DFT (r2SCAN) run on Co6GaGe (P-6m2), (11-20) surface finished: E_surf = 1.61 J m-2
DFT (r2SCAN) run on triclinic Ba2SiB2F14 (P1, triclinic), (001) slab finished: E_surf = 0.20 J m-2
r²SCAN+U run on tetragonal FeCuTmSrO5 (P4mm, tetragonal), (101) slab (remark: may be polar) finished: E_surf = 1.12 J m-2
DFT (r2SCAN) run on C14 Mn2Nb, (10-10) slab finished: E_surf = 2.24 J m-2
DFT (r2SCAN) run on monoclinic NbCu2SbO6 (C2/m, monoclinic), (112) slab finished: E_surf = 0.75 J m-2
DFT (r2SCAN) run on rhombohedral Pd17La2 (R-3m, rhombohedral), (12-32) slab finished: E_surf = 1.52 J m-2
DFT (r2SCAN) run on tetragonal Al2RhFe (P4/mmm, tetragonal), (104) slab finished: E_surf = 1.94 J m-2
DFT (r2SCAN) run on YMnC (P42/nnm), (103) surface finished: E_surf = 1.69 J m-2
DFT (PBEsol) run on tetragonal Ir5Ta4As5 (I-4, tetragonal), (110) slab (remark: may be polar) finished: E_surf = 1.83 J m-2
DFT (r2SCAN) run on tetragonal Pd4V2ScSb4 (I-42m, tetragonal), (101) slab finished: E_surf = 1.06 J m-2
DFT (r2SCAN) run on monoclinic RbScC2O6 (C2/c, monoclinic), (010) slab finished: E_surf = 0.48 J m-2
DFT (r2SCAN) run on Mn2CuAl (Fm-3m), (331) surface finished: E_surf = 1.77 J m-2
DFT (r2SCAN) run on orthorhombic Bi3Pd5Ba (Cmcm, orthorhombic), (021) slab finished: E_surf = 0.73 J m-2
r²SCAN+rVV10 run on PdS2O7 (P63/m), (21-30) surface finished: E_surf = 0.05 J m-2
r²SCAN+rVV10 run on monoclinic ordered Hg0.2Zn0.8Se (P2_1, monoclinic), (10-1) slab finished: E_surf = 0.44 J m-2
DFT (r2SCAN) run on YFe5P3 (Pnma), (001) surface finished: E_surf = 1.64 J m-2